First-principles data

Crystal	System	Theory	Mean Born effective charge of Zn, ⊥ c [e]	Mean Z*$_{zz}$ of Zn (z ∥ c) [e]	Mean Born effective charge of Mg, ⊥ c [e]	Mean Z*$_{zz}$ of Mg (z ∥ c) [e]	Mean Born effective charge of La, ⊥ c [e]	Mean Z*$_{zz}$ of La (z ∥ c) [e]
wurtzite Zn0.67Mg0.33O with La on 4.17% of the cation sites and compensating vacancies on 2.08% of the cation sites	stress-free, one quasi-random Zn29Mg16La2O48 cell	r²SCAN+rVV10	2.02	2.05	1.89	1.99	3.82	4.04